Calculated properties

Sc2RuGeSi (C2/m), (010) surface, 6.1 Å film
functional: HSE06
remark: doubtful: it includes the strain energy of another functional's geometry
surface energy: 2.13 J/m²

Sc3GaN4 (C2/m, monoclinic), (0 1 0)-oriented surface, 6.2 Å film
functional: HSE06
surface energy: 2.44 J/m²

Y6Zn5Al (Cmmm, orthorhombic), (0 1 0)-oriented surface, 7.5 Å film
functional: PET-OMAD-S (machine-learned potential)
surface energy: 1.03 J/m²

YbAu3 (Pmmn, orthorhombic), (0 0 1)-oriented surface, 15.6 Å film
functional: r²SCAN
surface energy: 0.98 J/m²